Computed values

formula & space group & system & theory & result \\
\hline
TiP4 & Cmmm & - & r2SCAN+D3(BJ) & cell volume per atom 15.9 Å^3/atom \\
α-Al$_4$SiC$_4$ & - & -3% equibiaxial strain in (0001) & GGA-PBEsol & harmonic mean of the directional hole effective masses 1.014 m₀; energy relative to the unstrained structure 33.45 meV per atom; mean in-plane stress σ$_∥$ (positive = tensile) -16.15 GPa \\
Ta3N5 & Cmcm & +1% biaxial strain in the (100) plane, other dimensions held & HSE06 & calculated band gap E$_g$ 2.26 eV \\
orthorhombic Cu$_2$GeTe$_3$ (copper germanium telluride) & No. 71 & - & GGA-PBEsol & cell volume per atom 21.3 Å^3/atom \\
hexagonal Y$_6$NiGe$_2$ & No. 189 & +1% equibiaxial strain in (10$\bar{1}$0) & PET-OMAD-S (machine-learned potential) & cell volume per atom 24.3 Å^3/atom \\
Hf4SnS9Se & P3m1 & - & HSE06+D3 & calculated band gap E$_g$ 1.23 eV \\
Pt2Ni3CuAl6 & Amm2 & - & LDA & N(E) within ~0.4 eV of E$_F$ 0.332 states/eV per atom \\
orthorhombic ordered NbAl$_{0.5}$Ga$_{0.5}$ & No. 43 & - & GGA-PBEsol & N(E) within ~0.4 eV of E$_F$ 0.352 states/eV per atom; energy relative to the ordered P2/c structure -14.47 meV per atom \\